{"formula": "Sc₂TeSe₂", "sg": "Immm", "case": "at a temperature of 300 K", "xc": "r2SCAN+rVV10", "cubic-to-harmonic force ratio in percent at classical thermal displacements": 19, "% of heat-carrying phonon scattering from 4ph processes": 14, "coherence contribution to lattice thermal conductivity in percent": 2}
{"formula": "strontium magnesium cobalt fluoride SrMgCoF₆", "sg": "P-31c", "case": "at a temperature of 300 K", "xc": "r2SCAN+U", "cubic-to-harmonic force ratio in percent at classical thermal displacements": 22, "% of heat-carrying phonon scattering from 4ph processes": 9, "coherence contribution to lattice thermal conductivity in percent": 12}